Computed values

Calculations on orthorhombic NaScZrO4 [Pmc21] with r2SCAN yield a magnetization M of 0.00 Bohr magnetons per atom.
Calculations on YCuSeS [P3m1] with r2SCAN yield a mean atomic volume of 21.8 Å3/atom.